1. hexagonal Y2HTe (space group P63mc): r2SCAN+rVV10 volume 23.2 Å³/atom
2. KMgF3(100) on a LaCuOS(001) substrate: r2SCAN+rVV10 work of separation 0.858 J/m², shortest distance across 2.09 Å, interface dipole -1.94 eV
3. SrF2(111) on a RbHoSe2(11-20) substrate, fit 2: r2SCAN+rVV10 work of separation 0.517 J/m², shortest distance across 2.16 Å, interface dipole -0.196 eV
4. Fm-3m NbC(100) on F-43m BeTe(110): r2SCAN+rVV10 shortest distance across 1.72 Å, interface dipole -1.65 eV
5. KZnF3(110) on a SrTiO3(110) substrate, fit 2: r2SCAN+rVV10 work of separation 2.20 J/m², shortest distance across 1.94 Å, interface dipole 0.384 eV
6. t-HfO2(101)/Tm2O2S(0001) junction: r2SCAN+rVV10 with HSE06 band edges (remark: 4f levels left out) valence offset (film less substrate) -1.23 eV, conduction offset (film less substrate) 0.940 eV
7. Pna21 MgSiN2(100) on P63mc ZnO(10-10): r2SCAN+rVV10 with HSE06 band edges valence offset (film less substrate) 0.547 eV, conduction offset (film less substrate) 3.61 eV
8. MoSe2(0001) on a Ba5Nb4O15(0001) substrate: r2SCAN+rVV10 work of separation 0.385 J/m², shortest distance across 3.42 Å, interface dipole 0.355 eV
9. Ir2P(100) on a Mo3B2(100) substrate: r2SCAN+rVV10 work of separation 5.87 J/m², shortest distance across 2.10 Å, contact potential 0.600 eV
10. monoclinic In3Pd7 (space group C2/m): r2SCAN meta-GGA formation energy -0.54 eV/atom
11. ErSb on BP(001): r2SCAN meta-GGA interface energy 1.04 J/m²
12. Fm-3m Ag(111) on R-3c Al2O3(01-12): r2SCAN+rVV10 (remark: this method failed a lab check: work of separation) work of separation 0.874 J/m²
13. Cu(100) on a CaSnF6(11-20) substrate: r2SCAN+rVV10 (remark: this method failed a lab check: work of separation) work of separation 0.502 J/m²
14. NaCl(100) on an IrP3(110) substrate, fit 3: r2SCAN+rVV10 work of separation 0.461 J/m², shortest distance across 2.44 Å, interface dipole -1.30 eV
15. single-layer Bi2Te3/HfN(100): r2SCAN+rVV10 with HSE06 band edges (remark: this method failed a lab check: a barrier's change between two contacts, against spectra) hole barrier 1.72 eV
16. tetragonal ordered CaCd0.5Zn0.5ZrTiO6 (space group P42): r2SCAN meta-GGA volume 11.6 Å³/atom